Computed values

the reaction Rh(acac)(cod)* → Rh(CH3C(O)CHC(CH2)O)(cod)* + H* on Rh(111) precovered with 0.6 acac per nm², 1.57 nm² cell, acac: acetylacetonate, cod: 1,5-cyclooctadiene / harmonic transition-state theory on r²SCAN+rVV10//rev-vdW-DF2 (remark: the same calculation in rev-vdW-DF2 missed its lab check on clean surfaces' barriers; the slab's lower magnetic state isn't used; may be too fast, as any rise to the separated fragments isn't counted) / log10 of the forward rate constant in s⁻¹ at 200 °C 10.1 / log10 of the forward rate constant in s⁻¹ at 300 °C 10.6 / log10 of the forward rate constant in s⁻¹ at 400 °C 10.9
the reaction Ru(C2H5)* → Ru(CH3CH)* + H* on Ru(10-15) / harmonic transition-state theory on rev-vdW-DF2 (remark: this method missed its lab check on barriers) / log10 of the forward rate constant in s⁻¹ at 200 °C 9.8 / log10 of the forward rate constant in s⁻¹ at 300 °C 10.3 / log10 of the forward rate constant in s⁻¹ at 400 °C 10.8 / log10 of the reverse rate constant in s⁻¹ at 300 °C, per site at unit coverages 7.0
splitting of chemisorbed SiBr3Cl into adsorbed SiBr3 and a chlorine adatom on Si-terminated C54-type TiSi2(111) / harmonic transition-state theory on rev-vdW-DF2 (remark: this method missed its lab check on barriers) / log10 of the forward rate constant in s⁻¹ at 200 °C 6.9 / log10 of the forward rate constant in s⁻¹ at 300 °C 7.9 / log10 of the forward rate constant in s⁻¹ at 400 °C 8.6 / log10 of the reverse rate constant in s⁻¹ at 300 °C, per site at unit coverages -0.4 / reactive sticking coefficient at 300 °C (log10) -5.4
transfer of one I atom from SiIN(C(CH3)(NCH(CH3)2))(CH(CH3)2)* to the Si-terminated NiSi2(111) surface, leaving SiN(C(CH3)(NCH(CH3)2))(CH(CH3)2)* / harmonic transition-state theory on rev-vdW-DF2 (remark: this method missed its lab check on barriers) / log10 of the forward rate constant in s⁻¹ at 200 °C 9.6 / log10 of the forward rate constant in s⁻¹ at 300 °C 10.1 / log10 of the forward rate constant in s⁻¹ at 400 °C 10.5 / log10 of the reverse rate constant in s⁻¹ at 300 °C, per site at unit coverages 8.0